Simulation summary

According to PBEsol+D3, Zn6S5Se (P31m) has a calculated band gap of 1.89 eV. According to SCAN, MgZrFe4 (F-43m) has a magnetic moment of 1.35 μB per atom. At the r²SCANh level, SbSeI (P63mc) shows a calculated smallest direct gap of 1.722 eV. At the r2SCAN level, tetragonal TaAg2Cu3 (P4mm) (at 4 gigapascals) shows a lowest optical phonon at the zone centre (negative if imaginary) of 77.07 cm⁻¹. At the r2SCAN level, orthorhombic La3As2Se (Immm) shows a formation energy of -2.04 eV per atom. According to r2SCAN, monoclinic ordered CdS0.25Se0.5Te0.25 (P2/m) has a mean distance from the Cd site to its 6 nearest neighbours of 2.870 Å. At the WC level, monoclinic Al5InSbAs5 (Cm) (remark: doubtful: it includes the strain energy of another functional's geometry) shows an energy of mixing from In6SbAs5 and Al6SbAs5 in the Cm structure of 5.668 meV/atom. According to DD-PBE0, trigonal InGa2P3 (P3m1) has a calculated band gap of 1.50 eV. According to PBEsol, ZnGaAsS (R3m) (+1.5% biaxial strain in the (0001) plane) has a volume of 21.5 Å³ per atom. At the SevenNet-l3i5 (machine-learned potential) level, tetragonal Ti3C2N (I4/mmm) shows a formation energy of -1.22 eV per atom. At the PBEsol on HSE06 bands + spin-orbit coupling level, trigonal scandium oxysulfide (Sc2O2S) (P-3m1) shows a hole mobility at 300 K (in the basal plane) of 37.82 cm²/(V s), a hole mobility at 300 K (along c) of 2.376 cm²/(V s), a hole mobility at 300 K (in the strained plane, on average) of 37.82 cm²/(V s) and a hole mobility at 300 K (normal to the strained plane) of 2.376 cm²/(V s). At the PBEsol+DMFT level, trigonal MoV2S4Se2 (P-3m1) shows a largest lasting moment of a d shell in the paramagnet of 0.570 μB, a largest instantaneous moment of a d shell of 1.903 μB and a mass enhancement of the quasiparticles of 1.484. At the HSE06 level, trigonal GeSi2C3 (P3m1) (in the unit cell of TiSi2C3) shows a calculated smallest direct gap of 4.032 eV. According to r2SCAN, hexagonal dihafnium sulfide (Hf2S) (P63/mmc) has a volume of 19.4 Å³ per atom. According to rSCAN, hexagonal Ru2Cu (P-6m2) (remark: doubtful: it includes the strain energy of another functional's geometry) has a formation energy of 0.18 eV per atom. According to SCAN, HfTi3C2N2 (P4/mmm) has a density of states within about 0.2 eV of the Fermi level of 0.301 states/eV per atom.